r2SCAN run on Ba7Tl3O2 (space group Cmmm) finished: electrons per atom (filled shells, Ba 5p) = 5.9, band centre from the Fermi level (filled shells, Ba 5p) = -14.14 eV, electrons per atom (filled shells, Tl 6s) = 1.7, band centre from the Fermi level (filled shells, Tl 6s) = -5.97 eV, electrons per atom (filled shells, Tl 6p) = 3.0, band centre from the Fermi level (filled shells, Tl 6p) = -0.65 eV
r2SCAN run on V6CrGa (space group Amm2, no. 38) finished: electrons per atom (filled shells, Ga 4p) = 2.8, band centre from the Fermi level (filled shells, Ga 4p) = -2.96 eV